Crystal & Symmetry & Theory & Remark & net magnetization [Bohr magnetons per atom] \\
\hline
NbCoB & P-62m & r2SCAN & - & 0.00 \\
lanthanum molybdenum telluride (La2Mo2Te5) & P2_1/m & r2SCAN+rVV10 & the magnetic order is undecided & 0.00 \\
nickel molybdenum oxide (Ni2Mo3O8) & P6_3mc & r2SCAN+U & the magnetic order is undecided & 0.31 \\
strontium titanium hydride (SrTi2H6) & P2_1/m & r2SCAN & - & 0.00 \\
intermetallic TiTaBi2 & P4bm & r2SCAN+rVV10 & - & 0.01 \\
manganese cobalt nickel germanide (MnCoNi2Ge2) & Pmma & r2SCAN & - & 0.00 \\
intermetallic FeGa2Sn & P4/mmm & r2SCAN & the magnetic order is undecided & 0.60 \\
lanthanum nickel selenide (La2Ni2Se5) & P4/mmm & r2SCAN+rVV10 & - & 0.00 \\